Simulation summary

tetragonal HfZrGeTiO₈ (I4̄)
functional: MACE-MPA-0+D3(BJ) (machine-learned potential)
remark: doubtful: the cell and its end members may not have kept one structure
enthalpy of mixing ΔH_mix from the I4̄ end members HfZr₂TiO₈ and HfGe₂TiO₈: 27.02 meV atom⁻¹